Computed values

Within r2SCAN meta-GGA, Al<sub>5</sub>HfRh<sub>6</sub> (Cmmm) is found to have a Fermi-level DOS including spin-orbit effects of 0.30 per eV per atom and an atomisation energy per atom including spin-orbit effects of 5.74 eV per atom.